The Sc-Sn pair (ScHf–SnHf) in monoclinic HfO2 [P2_1/c, no. 14] (charge 0, spin 1/2, about C1 symmetry, nucleus: Hf with 7 O at 2.04 to 2.23 Å, 2.23 Å from the atom with the most spin) was studied in HSE (remark: the isotropic part lacks core polarization), where its principal ¹⁷⁷Hf hyperfine value (smallest in size) equals -13.4 MHz, its principal ¹⁷⁷Hf hyperfine value (middle in size) equals -14.2 MHz and its principal ¹⁷⁷Hf hyperfine value (largest in size) equals -15.9 MHz.